DFT results

| compound | space group | case | functional | result | measured |
|---|---|---|---|---|---|
| CaScRh2 | P4/mmm | on the lattice of CaYRh2 | DFT (PBEsol) | direction-averaged Drude plasma frequency 5.244 eV; Drude ħω_p (ab-plane component) 5.342 eV; c-axis Drude plasma frequency 5.041 eV; ρ0λ averaged over transport directions 13.75 10⁻¹⁶ Ω m²; ab-plane ρ × λ 13.31 10⁻¹⁶ Ω m²; ρλ figure of merit for c-axis transport 14.70 10⁻¹⁶ Ω m² | - |
| GaAlSSe₂ | Cc | - | MACE-MPA-0 (machine-learned potential) | bulk modulus B0 26 GPa | - |
| Al₄RuAgCo₄ | P2/m | - | SevenNet-0 (machine-learned potential) | heat of formation -0.1 eV atom⁻¹ | - |
| GaIn₃Se₂S₂ | R3m | uniaxial strain ∥ [112̄0]: +1.5% | rVV10 | lowest ω_opt(Γ) (< 0 if imaginary) 19.95 cm⁻¹ | - |
| VGe₂I₆ | C2/m | - | HSE06 hybrid DFT | calculated bandgap 2.4 eV | - |
| ordered Mg₀.₅Zn₀.₅ | Cmmm | - | DFT (PBEsol) | electron-phonon resistivity at 300 K 8 μΩ cm | Mg0.5Zn0.5 (phase not stated): resistivity = 35.088 μΩ cm (polycrystal, 313 K, electrical conductivity, deformed sample) |
| CdKF₂Br | P4/mmm | - | SCAN+rVV10 | hole eff. mass (directional harmonic avg.) 0.656 m_e | - |
| Ru₂WNbTa₂ | Cmmm | at 15 GPa | DFT (PBEsol) | atomic volume 15 A^3/atom | - |